DFT results

Task: estimate the r2SCAN result for rhombohedral B₂BiO₆Sc (space group R-3, no. 148).
Answer: first moment of the normalized bismuth partial phonon density of states 93 cm-1, first moment of the normalized scandium partial phonon density of states 279 cm-1, first moment of the normalized boron partial phonon density of states 887 cm-1 and first moment of the normalized oxygen partial phonon density of states 470 cm-1

Q: What does r2SCAN give for cubic Ba₂O₆PtZr (space group Fm-3m, no. 225)?
A: The first moment of the normalized barium partial phonon density of states is 110 cm-1, the first moment of the normalized platinum partial phonon density of states is 202 cm-1, the first moment of the normalized zirconium partial phonon density of states is 235 cm-1 and the first moment of the normalized oxygen partial phonon density of states is 409 cm-1.